First-principles data

ordered AlP0.6As0.4 (space group Imm2) by HSE06 (remark: doubtful) -> effective mass of electrons 0.32 m_e